Simulation summary

HfTiO4 (hafnium titanate) (I41/amd); LDA; static dielectric constant 21.0; vs experimental value: HfTiO4 (phase not stated): static permittivity 34.6 (ceramic, furnace-cooled (low) form)
SiCO4 (C2221); PBE+D3(BJ); calculated widest gap near the Fermi level 6.420 eV; calculated gap between filled and empty levels 6.420 eV
Bi3SbS6, 2D form; PBEsol; lattice constant a 3.953 Å; lattice constant b 6.867 Å; height between the outermost atoms 6.578 Å
Nb4VSe8 (P63/mmc), S_Se (3-fold site), 1 out of 16; r2SCAN; density of states within about 0.4 eV of the Fermi level 0.341 states/eV per atom; spin polarisation near the Fermi level 13.01 %; net spin moment of the cell 4.101 μB; largest spin moment on one atom 1.916 μB
Ag4SO (P-43m); LDA; calculated band gap 0.74 eV
Fe3Co2Pd (Cmmm), (100) surface, 6.0 Å film; PBE; surface energy 1.94 J/m²
VNbS4 (Cmmm); r2SCAN; calculated band gap 0.00 eV
gamma-potassium nitrate, Na_K, 1 out of 7; PBE; substitution energy 0.57 eV